Simulation summary

| Formula | Symmetry | Case | Theory | Remark | Electron affinity [eV] | experiment |
|---|---|---|---|---|---|---|
| wolframite-type scandium tantalate(0 0 1) slab | - | film 5.1 angstroms in thickness | DFT (LDA) | - | 4.35 | - |
| 2H-silicon carbide(10-10) slab | P63mc | hydrogen-terminated film, 16.0 Å thick | PBE+D4 | - | 2.43 | - |
| zinc-blende AlAs | F-43m | (110) surface, 6.0 Å film | HSEsol | - | 4.92 | AlAs (zincblende, F-43m): electron affinity = 3.5 eV (298 K) |
| S3SeZn4(11-20) slab | P3m1 | film 3.8 angstroms in thickness | DFT-PBEsol | - | 3.17 | - |
| Al2O3 | - | (0001) film, about 11 Å thick, with In for the outermost Al | HSE06@PBE | - | 2.17 | - |
| 1T-HfSe2 | P-3m1 | sheet, 1 layer | DFT (LDA) | - | 5.24 | - |
| sphalerite-type cadmium selenide(1 1 0) slab | - | film 4.3 angstroms in thickness | PBEsol+D3(BJ) | - | 3.82 | CdSe (wurtzite, P63mc): electron affinity = 4.95 eV (300 K) |
| CaHBr | P4/nmm | sheet, 1 layer | r2SCAN+D3(BJ) | - | 2.42 | - |
| AsIn3PSb(0 1 0) slab | Imm2 | film 4.4 angstroms in thickness | PBE+D3(BJ) | - | 3.75 | - |
| hexagonal cadmium telluride(11-20) slab | - | film 9.2 angstroms in thickness | HSE06@PBE | - | 3.45 | CdTe (cubic, F-43m): electron affinity = 4.28 eV |
| r-boron nitride | R3m | nanosheet, 2 ML | r2SCAN+rVV10 | doubtful | 1.06 | BN (cubic, F-43m): electron affinity = -0.3 eV |
| AlAs2In2P(0 1 0) slab | Cm | film 4.2 angstroms in thickness | PBE0@PBE | - | 3.00 | - |
| titanium dioxide(B) | C2/m | (0 0 1) face, film 12.7 angstroms in thickness | DFT-PBE | - | 4.40 | TiO2 (rutile, P42/mnm): electron affinity = 4 eV (single crystal, vacuum-reduced n-type, derived using Au work function 4.9 eV, Au Schottky barrier height) |
| cesium dichloroiodide(10-10) slab | R-3m | film 7.2 angstroms in thickness | DFT (LDA) | - | 4.04 | - |
| B2InSb3(1 0 0) slab | Imm2 | film 7.9 angstroms in thickness | DFT-PBE | - | 4.31 | - |
| Al2NP(11-20) slab | R3m | film 8.6 angstroms in thickness | DFT-PBEsol | - | 4.37 | - |
| tin monosulfide(0 1 0) slab | Pnma | film 8.0 angstroms in thickness | SCAN | - | 4.03 | SnS (Pnma): electron affinity = 3.65 eV (single crystal, 300 K, XPS and IPES) |
| InAlPAs | Cc | (010) surface, 8.2 Å film | DFT-PBEsol | - | 4.08 | - |
| Ge2SbScSe5 | P3m1 | nanosheet, 1 ML | rev-vdW-DF2 | doubtful | 4.34 | - |
| AuBr | P42/ncm | sheet, 4 layers | PBE+D3(BJ) | - | 3.72 | - |
| GaInSeTe | R3m | nanosheet, 2 ML | HSE06@PBE | doubtful | 4.34 | - |
| AlGaN2(11-20) slab | P3m1 | film 7.9 angstroms in thickness | DFT-PBE | - | 3.48 | - |
| GeSi2N4 | P21/m | (010) surface, 4.4 Å film | PBEsol+D3 | - | 5.22 | - |
| Ge3SiSn2(0 1 0) slab | Cm | hydrogen-terminated film, 8.4 Å thick | DFT-PBEsol | - | 3.54 | - |
| cubic Ag2O | Pn-3m | (111) surface, 5.4 Å film | BLYP | - | 4.34 | - |
| 1T-SnSe2 | P-3m1 | sheet, 4 layers | PBE+D3 | - | 5.56 | SnSe2 (P-3m1): electron affinity = 5.18 eV (n-type) |
| Pb5SnO6 | Pm | sheet, 1 layer | PBE0@PBE | doubtful | 1.37 | - |
| GeSi(10-10) slab | P63mc | hydrogen-terminated film, 10.2 Å thick | HSE06@PBE | - | 3.36 | - |
| CsCu2O4Rb(0 1 0) slab | Amm2 | film 7.6 angstroms in thickness | rSCAN | - | 3.38 | - |
| gallium phosphide | - | (11-20)-oriented film, ~8 Å thick, outermost P replaced by N | DFT-PBE | - | 4.26 | - |
| alpha-germanium(1 1 1) slab | - | hydrogen-terminated film, 16.4 Å thick | PBE+SOC | - | 4.05 | - |
| w-aluminum nitride(11-20) slab | - | film 7.8 angstroms in thickness | SCAN | - | 2.73 | AlN (P63mc): electron affinity = 1.9 eV |